Calculations on Ti$_{2}$CN in Cmmm (shear strain of +1.2% between the [001] and [100] directions) with r2SCAN yield an average distance from each atom to its closest neighbor of 2.125 Å, a shortest bond length from N to its first coordination sphere of 2.129 Å and a d$_{max}$ from N to its first coordination shell of 2.173 Å.
Calculations on SiGe5Sb8 in Pm with LDA yield an enthalpy of formation of 0.29 eV per atom.